Computed values

We ran DFT-PBE on a 2D sheet of HfSnSe2S2 and found that its E_form is -0.86 eV atom⁻¹.

When NaScF4 (R-3m) is calculated with DFT-PBE, the ⟨ε_∞⟩ is 2.373, the long-wavelength index of refraction (isotropic average) is 1.541 and the optical anisotropy Δn (n_e − n_o) is -0.003. When NaScF4 (hexagonal) is measured, the refractive index is 1.431 (at 589 nm, in the basal plane).

We ran DFT-r2SCAN on Sn replacing Ga (Sn(Ga)) in Ga3Al3As3SbP2 (P31m, no. 157) (on 1 of 9 sublattice sites) (remark: doubtful) and found that its substitutional energy is 1.60 eV.

When IrCo2Ni2Al5 (R3m, no. 160) is calculated with DFT-PBEsol, the lattice parameter a is 4.077 Å and the unit-cell edge length c is 24.99 Å.